DFT results

HSE predicts that an Al vacancy near the interface of Si3N4 on the polar faces of Al0.25Ga0.75N (5.8 Å into the Al0.25Ga0.75N from interface 1, the metal face, (0001), of Al0.25Ga0.75N against Si3N4, at a site bonded to 4 N) (remark: one site in one model; a metastable level; this method missed its lab check) has a transition level above valence band of Al0.25Ga0.75N (0/-2) of 1.61 eV.